According to r2SCAN on HSE06 geometries, a C–F defect pair (CO–FO) in m-HfO2 (charge +2, spin 1/2, on the O site with 3 Hf at a mean 2.08 Å and the O site with 3 Hf at a mean 2.08 Å, about C1 symmetry, nucleus: Hf with 5 O at 2.09 to 2.16 Å, 1 C at 2.20 Å and 1 F at 2.25 Å, 2.2 Å from the atom with the most spin) (remark: the isotropic part lacks core polarization) has a ¹⁷⁷Hf isotropic hyperfine parameter a_iso of -1.75 MHz and a ¹⁷⁷Hf dipolar HFC A_dip (A∥ = A_iso + 2A_dip) of 4.07 MHz.